## BH3 on clean Si(100)-p(2×2) with buckled dimers, coverage 0.85 per nm², intact
HSE06-D3//r2SCAN+rVV10 results
remark: the same calculation in r2SCAN+rVV10 missed its lab check; partly dissociated, with a bond stretched by over 18%
adsorption energy (against half a free B2H6 molecule): -1.06 eV

## one Ar atom on free-standing graphene with a divacancy whose 4 rim atoms are replaced by N
rev-vdW-DF2 on r2SCAN+rVV10 geometries results
remark: r2SCAN+rVV10 missed its lab check on the few such cases measured
adsorption energy (in its physisorption well, negative if bound): -0.117 eV